Simulation summary

- BaLa2WO7 (P21/c): DFT-r2SCAN B/G 1.95, speed of longitudinal sound waves 4.90 km s⁻¹, transverse sound velocity 2.71 km s⁻¹, v_m 3.02 km s⁻¹, Debye temperature T_D 367 K, minimum lattice contribution to the thermal conductivity 0.96 W m-1 K-1